Si-H bond breaking of Si(GeH3)3-H, modeling SiGe, by HF together with H3O⁺ in aqueous medium, with 3 extra waters treated explicitly, 1 mol L⁻¹ preassembled etchant, direct pathway involving no adduct by r2SCAN-D4/SMD//B3LYP-D4 (remark: this method missed its lab check; the change with temperature is unreliable) → common logarithm of the transition-state theory (TST) rate per bond per second with 1 molar pre-associated etchant at 80 °C -3.3
Si–Si bond scission by aqueous OH⁻ in SiF3-Si(SiH3)2GeH3 (SiGe cluster model), 3 additional explicit water molecules, 1 M etchant, associative mechanism by r2SCAN-D4/SMD//B3LYP-D4 (remark: this method missed its lab check; the change with temperature is unreliable) → common logarithm of the transition-state theory (TST) rate per bond per second in 1 molar etchant at 80 °C 5.5
cleavage by HF in water of the Si-O bond linking Si(CH2CH2CF3)(CH3)2 and OSiH3 in a cluster model of a silylated oxide or low-k film, 3 additional explicit water molecules, 1 M etchant, associative mechanism by LC-ωPBE-D3(BJ)/SMD//B3LYP-D4 (remark: this method missed its lab check; the change with temperature is unreliable) → common logarithm of the transition-state theory (TST) rate per bond per second in 1 molar etchant at 80 °C -5.2
the aqueous cleavage of the Si-O bond of Si(NH2)2(OH)-OSiH3 (a cluster model of silicon oxynitride) by HO2⁻ (keeping its O-O bond), 3 further explicit waters, etchant at 1 mol/L, associative path by r2SCAN-D4/SMD//B3LYP-D4 (remark: this method missed its lab check; the change with temperature is unreliable; probably overstates the barrier, as another protonated group would leave first) → common logarithm of the transition-state theory (TST) rate per bond per second in 1 molar etchant at 80 °C 3.6